Computed values

formula & space group & system & method & remark & equilibrium log₁₀[c_pair/(c1 c2)] in dilute solution at 100 °C (c1 and c2 for unpaired atoms, all concentrations per host atom) & equilibrium log₁₀[c_pair/(c1 c2)] in dilute solution at 400 °C (c1 and c2 for unpaired atoms, all concentrations per host atom) \\
\hline
aluminum (Al) & No. 225 & Cu-Ti complex formed by replacing two Al atoms with one Cu and one Ti, 108 atoms in the defect-free supercell & PBEsol on rescaled r2SCAN geometries & not checked against measurements; takes r2SCAN's k-mesh correction, which is too large for this functional; may not be converged with the k-mesh; only an order of magnitude, with no vibrational entropy & 2.3 & 2.0 \\
Cu & Fm-3m & In-Rh pair (In on Cu's site and Rh on Cu's site), 108-site supercell & DFT (r2SCAN) & not checked against measurements; only an order of magnitude, with no vibrational entropy & 3.0 & 2.3 \\
iridium (Ir) & No. 225 & interstitial N-N pair, 108 atoms in the defect-free supercell & RPBE on rescaled r2SCAN geometries & not checked against measurements; the interaction reaches far, so further shells and periodic images may matter; only an order of magnitude, with no vibrational entropy & 4.2 & 2.3 \\